First-principles data

| Crystal | Symmetry | System | Method | Remark | Result |
|---|---|---|---|---|---|
| copper aluminum telluride | I-42d, tetragonal | palladium-for-aluminum substitution (Pd_Al), substitution level 1/8 | LDA | doubtful: it includes the strain energy of another functional's geometry | substitution energy E_sub 1.3 eV |
| rhombohedral BiFeO3 | R3c | As substituting for O, 1 in 18 | HSE06 | doubtful: the moment doesn't fit the electron count, so bands are partly filled on this k-mesh | calculated largest spacing between adjacent energy levels near the Fermi level 0.766 eV; calculated E_LUMO − E_HOMO 0.000 eV; total spin magnetic moment of the cell 0.500 μB; maximum atom-resolved spin moment 4.114 μB |
| Sc8Se | P-62m, hexagonal | - | r2SCAN | - | density of states N(E) averaged over approximately E_F ± 0.4 eV 1.044 states/eV per atom |
| Sn2NiF6 | P-3, trigonal | isolated sheet, 1L | HISS | - | electron affinity (EA) 2.5 eV |